Computed values

We ran the study of adsorption in HSE06 (starting from r2SCAN's structures) on the zircon-type yttrium orthovanadate (100) surface and found that its adsorption energy E_ads of OH calculated with the HSE06 hybrid functional is 2.39 eV. When the monoclinic Lu2O7V2 (001) surface [C2/m, no. 12] (slab: large) is calculated with the study of adsorption in HSE06 (starting from r2SCAN's structures), the adsorption energy E_ads of OH calculated with the HSE06 hybrid functional is -1.37 eV.